DFT results

crystal & system & method & remark & core-level C 1s binding energy (from the vacuum level of the adsorbate-free surface, calibrated to one measured line) [eV] \\
\hline
adsorbate-free β-Si$_{3}$N$_{4}$(10$\bar{1}$0) & C atom (bonded to 2 O and C, and to Si of the surface) of intact adsorbed acetic acid, coverage 0.76 per nm² & HSE06 ΔSCF on r²SCAN+rVV10 geometries & its lab check passed, but had no case like this; at best metastable, as a reacted form is lower; a bond of the surface opens & 292.65 \\
hydroxylated anatase TiO2(001), with 4.7 terminal OH per nm² & C atom (in C6H16N, which has no bond to the surface; bonded to 2 H, N and C; one of 3 alike) of reacted NEt3 (turned into C6H16N (with H from the slab, with no bond to the surface)), coverage 0.78 per nm² & PBEsol ΔSCF on r²SCAN+rVV10 geometries & the real surface's full reconstruction is left out; other products may be lower & 292.24 \\